| compound | system | theory | remark | C 1s core-level binding energy (CLBE, from the surface's pre-adsorption vacuum level, aligned to one measured peak) [eV] |
|---|---|---|---|---|
| α-cristobalite SiO2(101) with 4.9 single silanols per nm² | C atom (in C4H10Ga; bonded to 2 H, C and Ga; one of 2 alike) of the adsorbed product of the step O-H* + GaEt3 → O-GaEt2* + C2H6, coverage 0.61 per nm² | PBEsol ΔSCF on r2SCAN+rVV10 geometries | its lab check passed, but had no case like this; the product may have lower forms | 289.22 |